Calculated properties

intermetallic EuFe2Al8 (space group Pbam, orthorhombic) | DFT-r2SCAN | V/N: 16.4 Å3/atom
titanium niobium tin nitride Ti2NbSnN (space group Cmcm, orthorhombic) | DFT-r2SCAN | V/N: 15.2 Å3/atom
CaTiMo(PO4)3 (space group R3c, rhombohedral) | r²SCAN+U | V/N: 13.3 Å3/atom
intermetallic YAlSn2 (space group P4/mmm, tetragonal) | DFT-r2SCAN | V/N: 23.7 Å3/atom